r2SCAN + T-matrix and Boltzmann transport gives the Al_C defect in 3C-CSi (charge state +3, 2 unpaired electrons, off-site Al resembling a vacancy-interstitial pair, free-carrier scattering neglected, defect concentration 1 × 10²⁰ cm⁻³) (remark: this method missed its lab check on dopants that give free carriers; leaves out scattering by the defect's spin or reorientation; may not be converged in the phonon mesh) a lattice thermal conductivity κL at 300 K in the mass-only approximation for defect scattering of 431 W m⁻¹ K⁻¹.